Calculated properties

m-hafnium dioxide, S dopant on an O site (SO), on the O site with 3 Hf neighbours at a mean 2.08 Å, net spin 1 μB at charge +3 and 0 μB at charge +2 by HISS (remark: it has rearranged away from the named sites; one charge is never the lowest (negative U); such values missed their lab check) -> relaxation energy (charge +3, from the geometry of charge +2) 1.32 eV, Huang Rhys factor (charge +3, from the geometry of charge +2) 29, effective phonon energy (charge +3, along the +3/+2 configuration coordinate) 40 meV, relaxation energy (charge +2, from the geometry of charge +3) 1.72 eV, Huang Rhys factor (charge +2, from the geometry of charge +3) 52, effective phonon energy (charge +2, along the +3/+2 configuration coordinate) 30 meV
indium gallium zinc oxide (#10), vacancy–Ga defect pair (VO–GaZn), with its cations ordered, on the O site with 3 In + 1 Zn neighbours at a mean 2.12 Å, net spin 0 μB at charge +3 and 1 μB at charge +2 by HSE06 hybrid DFT (remark: one charge is never the lowest (negative U); the pair isn't bound at some charges; from an extrapolated curve; such values missed their lab check) -> relaxation energy (charge +2, from the geometry of charge +3) 0.78 eV, Huang Rhys factor (charge +2, from the geometry of charge +3) 30
wurtzite GaN (P63mc), Na on Ga's site, net spin 3 μB at charge +1 and 2 μB at charge 0 by HSE06 hybrid DFT (remark: the spin is unsure; such values missed their lab check) -> relaxation energy (charge +1, from the geometry of charge 0) 0.42 eV, Huang Rhys factor (charge +1, from the geometry of charge 0) 10, effective phonon energy (charge +1, along the +1/0 configuration coordinate) 32 meV, relaxation energy (charge 0, from the geometry of charge +1) 0.43 eV, Huang Rhys factor (charge 0, from the geometry of charge +1) 9.7, effective phonon energy (charge 0, along the +1/0 configuration coordinate) 35 meV
4H-carborundum, Cd dopant on a Si site (CdSi), on the hexagonal site of Si, net spin 1 μB at charge -1 and 0 μB at charge -2 by DD-r²SCAN (remark: such values missed their lab check) -> relaxation energy (charge -1, from the geometry of charge -2) 0.31 eV, Huang Rhys factor (charge -1, from the geometry of charge -2) 4.8, effective phonon energy (charge -1, along the -1/-2 configuration coordinate) 56 meV, relaxation energy (charge -2, from the geometry of charge -1) 0.35 eV, Huang Rhys factor (charge -2, from the geometry of charge -1) 5.0, effective phonon energy (charge -2, along the -1/-2 configuration coordinate) 61 meV
alpha-quartz SiO2 (P3221), Ga on Si's site next to interstitial H, net spin 0 μB at charge 0 and 1 μB at charge -1 by r2SCAN meta-GGA (remark: it has rearranged away from the named sites; one charge is never the lowest (negative U); such values missed their lab check) -> relaxation energy (charge 0, from the geometry of charge -1) 2.66 eV
c-elemental silicon, Ag on a lattice site (AgSi), net spin 2 μB at charge +1 and 1 μB at charge 0 by DD-r²SCAN (remark: the spin is unsure; such values missed their lab check) -> relaxation energy (charge +1, from the geometry of charge 0) 0.07 eV, Huang Rhys factor (charge +1, from the geometry of charge 0) 3.9, effective phonon energy (charge +1, along the +1/0 configuration coordinate) 17 meV, relaxation energy (charge 0, from the geometry of charge +1) 0.08 eV, Huang Rhys factor (charge 0, from the geometry of charge +1) 4.9, effective phonon energy (charge 0, along the +1/0 configuration coordinate) 17 meV
hafnium zirconate (#7), H interstitial defect (H_i), net spin 0 μB at charge +1 and 1 μB at charge 0 by r2SCAN meta-GGA (remark: one charge is never the lowest (negative U); such values missed their lab check) -> relaxation energy (charge +1, from the geometry of charge 0) 1.17 eV, Huang Rhys factor (charge +1, from the geometry of charge 0) 23, effective phonon energy (charge +1, along the +1/0 configuration coordinate) 46 meV, effective phonon energy (charge 0, along the +1/0 configuration coordinate) 39 meV
β-trisilicon tetranitride, Sb dopant on a N site (SbN), on the N site with 3 Si neighbours at a mean 1.74 Å, net spin 0 μB at charge +4 and 1 μB at charge +3 by r2SCAN meta-GGA (remark: it has rearranged away from the named sites; an unsure charge correction; one charge would lose its carrier to a band; such values missed their lab check) -> relaxation energy (charge +4, from the geometry of charge +3) 0.73 eV, Huang Rhys factor (charge +4, from the geometry of charge +3) 22, effective phonon energy (charge +4, along the +4/+3 configuration coordinate) 26 meV, relaxation energy (charge +3, from the geometry of charge +4) 0.81 eV, Huang Rhys factor (charge +3, from the geometry of charge +4) 23, effective phonon energy (charge +3, along the +4/+3 configuration coordinate) 28 meV
zinc-blende ZnS (#216), Sn dopant on a Zn site (SnZn), net spin 1 μB at charge +1 and 0 μB at charge 0 by DD-r²SCAN (remark: such values missed their lab check) -> relaxation energy (charge +1, from the geometry of charge 0) 0.64 eV, Huang Rhys factor (charge +1, from the geometry of charge 0) 49, effective phonon energy (charge +1, along the +1/0 configuration coordinate) 12 meV, relaxation energy (charge 0, from the geometry of charge +1) 0.63 eV, Huang Rhys factor (charge 0, from the geometry of charge +1) 41, effective phonon energy (charge 0, along the +1/0 configuration coordinate) 14 meV
ZB indium(III) phosphide, Au dopant on an In site (AuIn), net spin 2 μB at charge 0 and 1 μB at charge -1 by HSE06 hybrid DFT (remark: the spin is unsure; such values missed their lab check) -> relaxation energy (charge 0, from the geometry of charge -1) 0.14 eV, Huang Rhys factor (charge 0, from the geometry of charge -1) 11, effective phonon energy (charge 0, along the 0/-1 configuration coordinate) 11 meV, relaxation energy (charge -1, from the geometry of charge 0) 0.14 eV, Huang Rhys factor (charge -1, from the geometry of charge 0) 11, effective phonon energy (charge -1, along the 0/-1 configuration coordinate) 11 meV
zinc-blende SiGe (F-43m), vacancy of Si, an ordered alloy, net spin 2 μB at charge 0 and 3 μB at charge -1, in a metastable form at charge 0 by HSE06 hybrid DFT (remark: the spin is unsure; such values missed their lab check) -> relaxation energy (charge 0, from the geometry of charge -1) 0.08 eV, Huang Rhys factor (charge 0, from the geometry of charge -1) 9.0, effective phonon energy (charge 0, along the 0/-1 configuration coordinate) 9 meV, relaxation energy (charge -1, from the geometry of charge 0) 0.13 eV, Huang Rhys factor (charge -1, from the geometry of charge 0) 12, effective phonon energy (charge -1, along the 0/-1 configuration coordinate) 11 meV
sapphire (aluminium oxide), H interstitial defect (H_i), net spin 0 μB at charge +1 and 1 μB at charge 0 by HISS (remark: one charge is never the lowest (negative U); such values missed their lab check) -> relaxation energy (charge +1, from the geometry of charge 0) 4.64 eV
diamond-cubic Ge (Fd-3m), Ta on Ge's site, net spin 1 μB at charge 0 and 2 μB at charge -1 by DD-r²SCAN (remark: such values missed their lab check) -> relaxation energy (charge 0, from the geometry of charge -1) 0.03 eV, Huang Rhys factor (charge 0, from the geometry of charge -1) 1.9, effective phonon energy (charge 0, along the 0/-1 configuration coordinate) 16 meV, relaxation energy (charge -1, from the geometry of charge 0) 0.03 eV, Huang Rhys factor (charge -1, from the geometry of charge 0) 1.9, effective phonon energy (charge -1, along the 0/-1 configuration coordinate) 16 meV
β-gallia, W dopant on a Ga site (WGa), on the Ga site with 6 O neighbours at a mean 2.00 Å, net spin 2 μB at charge +1 and 3 μB at charge 0 by HISS (remark: such values missed their lab check) -> relaxation energy (charge +1, from the geometry of charge 0) 1.07 eV, Huang Rhys factor (charge +1, from the geometry of charge 0) 18, effective phonon energy (charge +1, along the +1/0 configuration coordinate) 55 meV, relaxation energy (charge 0, from the geometry of charge +1) 1.06 eV, Huang Rhys factor (charge 0, from the geometry of charge +1) 18, effective phonon energy (charge 0, along the +1/0 configuration coordinate) 52 meV
rock-salt magnesia, P dopant on an O site (PO), net spin 2 μB at charge +1 and 1 μB at charge 0 by HSE06 hybrid DFT (remark: such values missed their lab check) -> relaxation energy (charge +1, from the geometry of charge 0) 1.03 eV, Huang Rhys factor (charge +1, from the geometry of charge 0) 17, effective phonon energy (charge +1, along the +1/0 configuration coordinate) 49 meV, relaxation energy (charge 0, from the geometry of charge +1) 1.08 eV, Huang Rhys factor (charge 0, from the geometry of charge +1) 18, effective phonon energy (charge 0, along the +1/0 configuration coordinate) 50 meV
cubic Y2O3 (Ia-3), vacancy of O, net spin 0 μB at charge 0 and 1 μB at charge -1 by r2SCAN meta-GGA (remark: such values missed their lab check) -> relaxation energy (charge 0, from the geometry of charge -1) 0.74 eV, Huang Rhys factor (charge 0, from the geometry of charge -1) 17, effective phonon energy (charge 0, along the 0/-1 configuration coordinate) 34 meV, effective phonon energy (charge -1, along the 0/-1 configuration coordinate) 32 meV
wurtzite aluminium nitride, Zn dopant on an Al site (ZnAl), net spin 1 μB at charge 0 and 0 μB at charge -1 by DD-r²SCAN (remark: such values missed their lab check) -> relaxation energy (charge 0, from the geometry of charge -1) 0.68 eV, Huang Rhys factor (charge 0, from the geometry of charge -1) 16, effective phonon energy (charge 0, along the 0/-1 configuration coordinate) 35 meV, relaxation energy (charge -1, from the geometry of charge 0) 0.89 eV, Huang Rhys factor (charge -1, from the geometry of charge 0) 17, effective phonon energy (charge -1, along the 0/-1 configuration coordinate) 44 meV
wurtzite zinc(II) oxide (#186), Zn vacancy (VZn), net spin 2 μB at charge 0 and 1 μB at charge -1 by r2SCAN meta-GGA (remark: such values missed their lab check) -> relaxation energy (charge 0, from the geometry of charge -1) 0.24 eV, Huang Rhys factor (charge 0, from the geometry of charge -1) 4.3, effective phonon energy (charge 0, along the 0/-1 configuration coordinate) 23 meV, relaxation energy (charge -1, from the geometry of charge 0) 0.24 eV, Huang Rhys factor (charge -1, from the geometry of charge 0) 4.3, effective phonon energy (charge -1, along the 0/-1 configuration coordinate) 24 meV
zinc-blende gallium(III) phosphide, O dopant on a P site (OP), net spin 1 μB at charge 0 and 0 μB at charge -1 by r2SCAN meta-GGA (remark: such values missed their lab check) -> relaxation energy (charge 0, from the geometry of charge -1) 0.95 eV, relaxation energy (charge -1, from the geometry of charge 0) 0.40 eV
diamond (carbon), H interstitial defect (H_i), net spin 0 μB at charge +1 and 1 μB at charge 0 by r2SCAN meta-GGA (remark: such values missed their lab check) -> relaxation energy (charge +1, from the geometry of charge 0) 0.16 eV, Huang Rhys factor (charge +1, from the geometry of charge 0) 2.3, effective phonon energy (charge +1, along the +1/0 configuration coordinate) 70 meV, relaxation energy (charge 0, from the geometry of charge +1) 0.71 eV, Huang Rhys factor (charge 0, from the geometry of charge +1) 6.2, effective phonon energy (charge 0, along the +1/0 configuration coordinate) 114 meV
CuAu-type InGaAs2, Ir dopant on a Ga site (IrGa), net spin 0 μB at charge +2 and 1 μB at charge +1 by HSE06 hybrid DFT (remark: such values missed their lab check) -> relaxation energy (charge +2, from the geometry of charge +1) 0.15 eV, Huang Rhys factor (charge +2, from the geometry of charge +1) 13, effective phonon energy (charge +2, along the +2/+1 configuration coordinate) 11 meV, relaxation energy (charge +1, from the geometry of charge +2) 0.16 eV, Huang Rhys factor (charge +1, from the geometry of charge +2) 13, effective phonon energy (charge +1, along the +2/+1 configuration coordinate) 12 meV